- MnCo5Ga2 (I4/mmm, no. 139): r2SCAN density 8.74 g/cm³, energy above competing phases 28 meV/atom, cohesive energy 4.21 eV/atom, states at Fermi level 0.27 per eV per atom
- Ce2Cu2Hg (Cmmm, no. 65): HSE06 density 8.60 g/cm³, energy above competing phases 23 meV/atom
- Ge2Se3 (R-3m, no. 166): vdW-DF-cx density 5.84 g/cm³, energy above competing phases 2 meV/atom, states at Fermi level 0.45 per eV per atom
- LiFeAlH6 (P6_3, no. 173): r2SCAN density 2.28 g/cm³, energy above competing phases -42 meV/atom, cohesive energy 2.88 eV/atom
- Ga4As3P (P-43m): r2SCAN+rVV10 density 5.08 g/cm³, energy above competing phases 6 meV/atom, cohesive energy 3.56 eV/atom
- PrCuAl3 (I4mm, no. 107): r2SCAN density 4.96 g/cm³, energy above competing phases -28 meV/atom, states at Fermi level 0.25 per eV per atom
- strontium hydroxyfluoride (P2_1/m, no. 11): r2SCAN density 3.76 g/cm³, energy above competing phases 14 meV/atom, cohesive energy 4.77 eV/atom
- SrPd3P2 (C2/m, no. 12): r2SCAN density 7.44 g/cm³, energy above competing phases 33 meV/atom, cohesive energy 4.30 eV/atom, states at Fermi level 0.44 per eV per atom
- Ti3Ga2O (P4_132, no. 213): r2SCAN density 6.25 g/cm³, energy above competing phases -28 meV/atom, cohesive energy 5.08 eV/atom, states at Fermi level 0.22 per eV per atom
- stannite-type copper zinc germanium sulfide: r2SCAN density 4.41 g/cm³, energy above competing phases -1 meV/atom, cohesive energy 3.68 eV/atom; vs observed: density 4.354 g/cm³ (stannite, 300 K, X-ray)
- Sr2NiMoO6 (I4/m): r2SCAN+U density 5.80 g/cm³, energy above competing phases -21 meV/atom
- Y2NiSn6 (Amm2, no. 38): r2SCAN density 7.09 g/cm³, energy above competing phases 15 meV/atom, cohesive energy 4.08 eV/atom, states at Fermi level 0.24 per eV per atom
- RbCdGeAs2 (P-1, no. 2): r2SCAN+rVV10 density 5.12 g/cm³, energy above competing phases -31 meV/atom, cohesive energy 2.87 eV/atom
- ScInTe3 (Cmc21): r2SCAN+rVV10 density 5.46 g/cm³, energy above competing phases 18 meV/atom, cohesive energy 3.79 eV/atom
- FeCo6 (C2/m): r2SCAN density 8.78 g/cm³, cohesive energy 4.75 eV/atom, states at Fermi level 0.85 per eV per atom
- Sc3Tc (P6_3/mmc, no. 194): r2SCAN density 4.84 g/cm³, energy above competing phases 137 meV/atom, cohesive energy 4.62 eV/atom, states at Fermi level 0.64 per eV per atom
- orthorhombic Sb2Se3 (Pnma): r2SCAN+rVV10 density 5.74 g/cm³, energy above competing phases -51 meV/atom, cohesive energy 3.03 eV/atom; vs observed: density 5.81 g/cm³ (orthorhombic, 298 K), cohesive energy 2.82 eV per atom (heats of formation)
- Cr2Ga (I4/mmm, no. 139): r2SCAN density 7.09 g/cm³, energy above competing phases 14 meV/atom, cohesive energy 3.35 eV/atom, states at Fermi level 0.23 per eV per atom
- ZnBe3O4 (I-42m, no. 121): r2SCAN density 4.10 g/cm³, energy above competing phases 83 meV/atom, cohesive energy 5.59 eV/atom
- TiRu5Si4 (P4/mmm, no. 123): r2SCAN density 8.66 g/cm³, cohesive energy 6.18 eV/atom, states at Fermi level 0.241 per eV per atom
- CsCl-type ruthenium monosilicide (Pm-3m, no. 221): r2SCAN density 8.67 g/cm³, energy above competing phases 10 meV/atom, cohesive energy 6.13 eV/atom, states at Fermi level 0.12 per eV per atom; vs observed: density 8.5 g/cm³ (β, B2)
- Zn2GeSiP4 (I-4): r2SCAN density 3.80 g/cm³, energy above competing phases 0 meV/atom, cohesive energy 3.48 eV/atom
- RbCu4Se3 (P4/mmm, no. 123): r2SCAN density 5.92 g/cm³, energy above competing phases 12 meV/atom, states at Fermi level 0.39 per eV per atom
- CdNi2O4 (I4_1/amd, no. 141): r2SCAN+U density 6.35 g/cm³, energy above competing phases 29 meV/atom
- Ba3FeO5 (Pnma, no. 62): r2SCAN+U density 5.76 g/cm³, energy above competing phases 22 meV/atom
- calcium iron hydride (Fm-3m, no. 225): r2SCAN density 2.77 g/cm³, energy above competing phases -157 meV/atom, cohesive energy 3.14 eV/atom
- MnBO3 (C2/c, no. 15): r2SCAN+U density 4.13 g/cm³, energy above competing phases -2 meV/atom
- CePd2Ga3 (P6/mmm, no. 191): r2SCAN+rVV10 density 8.79 g/cm³, energy above competing phases 8 meV/atom, cohesive energy 4.50 eV/atom, states at Fermi level 0.54 per eV per atom
- GaCr3S6 (P3m1, no. 156): r2SCAN density 3.76 g/cm³, energy above competing phases 5 meV/atom, cohesive energy 4.09 eV/atom, states at Fermi level 0.06 per eV per atom
- BaV8O16 (P-1, no. 2): r2SCAN+U density 4.57 g/cm³, energy above competing phases 5 meV/atom
- Fe4AlGe (P3m1): r2SCAN density 7.29 g/cm³, energy above competing phases 100 meV/atom, cohesive energy 4.40 eV/atom, states at Fermi level 0.84 per eV per atom
- La2BiO2 (I4/mmm, no. 139): r2SCAN density 7.28 g/cm³, energy above competing phases -101 meV/atom, cohesive energy 6.09 eV/atom, states at Fermi level 0.15 per eV per atom